Task: estimate the DFT (r2SCAN) result for a vacancy of N next to interstitial H in wurtzite AlN (P63mc) (in its lowest form at each charge) (remark: not checked against measurements).
Answer: relaxation volume at charge -1, Fermi level at the top of the valence band 2.7 Å³, relaxation volume for q = -1, EF at the CBM -4.1 Å³, ∂E^f/∂ε_biax, (001) plane, tensile ε > 0, q = -1, EF = VBM -87 meV/%, lowest slope of formation energy vs. tensile strain among defect orientations, uniaxial stress along [100], charge -1, Fermi level at the valence band maximum -50 meV/% and strain coefficient of the formation energy (tension positive) for uniaxial loading along [100] with free lateral relaxation, most positive over orientations, charge -1, Fermi level at EV -9 meV/%

Q: What does DFT-PBEsol give for an interstitial nickel atom in sapphire (Al₂O₃) (in the energetically most favorable arrangement on its migration route) (remark: not checked against measurements)?
A: The relaxation volume ΔV_rel of the 0 charge state is 12.4 Å³.

Task: estimate the hybrid DFT (HSE06) result for a chromium-for-silicon substitution in quartz (SiO₂) (P3₂21, No. 154) (most stable configuration of each charge state) (remark: not checked against measurements).
Answer: relaxation volume at charge -1, Fermi level at the top of the valence band 17.5 Å³ and relaxation volume for q = -1, EF at the CBM 0.7 Å³

Task: estimate the DFT (r2SCAN) result for a chlorine-for-silicon substitution in CoSi (P2₁3, No. 198).
Answer: relaxation volume in a 216-site supercell 7.0 Å³, minimum interatomic distance between the defect atom and Co 2.16 Å, off-centre displacement of the Cl defect atom from its site 0.28 Å and Bader net charge of the chlorine atom forming the defect -0.56 e

Q: What does hybrid DFT (HSE06) give for interstitial P in CaF2 (Fm-3m) (in the lowest form on its migration path) (remark: a rival form or path lies close; not checked against measurements)?
A: The relaxation volume at charge -1, Fermi level at the top of the valence band is 38.3 Å³ and the relaxation volume for q = -1, EF at the CBM is 26.1 Å³.

Q: What does DFT-PBEsol give for Pt on Si's site in PtSi (Pnma) (remark: the crystal distorts easily, so it may depend on the cell)?
A: The relaxation volume in a 192-site supercell is 1.5 Å³, the minimum interatomic distance between the defect atom and Si is 2.46 Å, the off-centre displacement of the Pt defect atom from its site is 0.12 Å and the Bader net charge of the platinum atom forming the defect is -0.62 e.

Q: What does hybrid DFT (HSE06) give for an interstitial silver atom in hexagonal GaN (in the energetically most favorable arrangement on its migration route) (remark: a rival form or path lies close; not checked against measurements)?
A: The relaxation volume at charge +1, Fermi level at the top of the valence band is 19.5 Å³ and the relaxation volume for q = +1, EF at the CBM is 25.6 Å³.

Q: What does DD-r2SCAN give for a copper-for-silicon substitution in 4H-SiC (P6₃mc, No. 186) (most stable configuration of each charge state) (remark: not checked against measurements)?
A: The relaxation volume ΔV_rel of the 0 charge state is 3.3 Å³, the biaxial strain coefficient of the formation energy, (001) plane, tensile strain positive, charge state q = 0 is -87 meV/% and the strain coefficient of the formation energy for uniaxial stress along [100], tension positive, charge state q = 0 is -35 meV/%.

Q: What does DD-r2SCAN give for a fluorine-for-oxygen substitution neighboring an interstitial hydrogen atom in baddeleyite-type HfO₂ (most stable configuration of each charge state) (remark: the pair may not be bound; not checked against measurements)?
A: The relaxation volume at charge +2, Fermi level at the top of the valence band is -0.7 Å³, the relaxation volume for q = +2, EF at the CBM is 1.8 Å³, the ∂E^f/∂ε_biax, (001) plane, tensile ε > 0, q = +2, EF = VBM is -33 meV/% and the slope of defect formation energy vs. tensile strain, uniaxial stress along [100], charge +2, Fermi level at the valence band edge is 61 meV/%.

Task: estimate the RPBE result for substitutional aluminum in bcc Ta (remark: the same calculation in PBEsol missed its lab check).
Answer: relaxation volume -2.1 Å³, slope of the defect formation energy versus biaxial strain in the (110) plane (tensile positive) 24 meV/% and ∂E_form/∂ε for [100] uniaxial loading with free lateral relaxation, tensile strain positive 6 meV/%

Q: What does DFT-PBEsol give for substitutional iron in fcc Cu (remark: this method missed its lab check)?
A: The relaxation volume is 0.5 Å³, the slope of the defect formation energy versus biaxial strain in the (111) plane (tensile positive) is -6 meV/% and the ∂E_form/∂ε for [100] uniaxial loading with free lateral relaxation, tensile strain positive is -1 meV/%.

Task: estimate the HSEsol result for Y on Hf's site in HfSiO4 (I41/amd) (in its lowest form at each charge) (remark: not checked against measurements).
Answer: relaxation volume at charge -1, Fermi level at the top of the valence band 8.7 Å³, relaxation volume for q = -1, EF at the CBM 5.1 Å³, ∂E^f/∂ε_biax, (001) plane, tensile ε > 0, q = -1, EF = VBM -180 meV/% and slope of defect formation energy vs. tensile strain, uniaxial stress along [100], charge -1, Fermi level at the valence band edge -85 meV/%